Calculated properties

When N in an interstitial position complexed with a N substitutional on C in 4H-SiC (on the quasi-cubic site of C, net spin 1 μB at charge +1 and 0 μB at charge 0, in a metastable form at charge 0) is calculated with DD-r2SCAN (remark: it has rearranged away from the named sites; such values missed their lab check), the energy released on relaxing charge state +1 from the equilibrium geometry of charge state 0 to its own is 1.26 eV, the Huang–Rhys factor for lattice relaxation after the charge-state change 0 → +1, evaluated in charge state +1 is 24, the 1D effective phonon energy ħΩ, charge +1, +1/0 CCD is 50 meV, the energy released on relaxing charge state 0 from the equilibrium geometry of charge state +1 to its own is 1.02 eV, the Huang–Rhys factor for lattice relaxation after the charge-state change +1 → 0, evaluated in charge state 0 is 17 and the 1D effective phonon energy ħΩ, charge 0, +1/0 CCD is 57 meV. We ran hybrid DFT (HSE06) on a S substitutional on O complexed with a Mg substitutional on Hf in m-HfO₂ (charge -1, spin 1/2, on the O site with 3 Hf at a mean 2.08 Å, about C1 symmetry, nucleus: Hf with 6 O at 2.09 to 2.22 Å and 1 S at 2.47 Å, 2.47 Å from the atom with the most spin) (remark: this charge is never the stable one; the isotropic part lacks core polarization) and found that its ¹⁷⁷Hf isotropic hyperfine parameter a_iso is -14.6 MHz and its dipolar ¹⁷⁷Hf hyperfine coupling constant T (A∥ = a_iso + 2T) is -0.59 MHz.